Calculated properties

At the DFT-r2SCAN level, 193Ir Mössbauer spectroscopy of Sc2TiIr5B2 in P4/mbm shows a ⟨δ⟩ relative to Ir metal of 0.38 mm/s.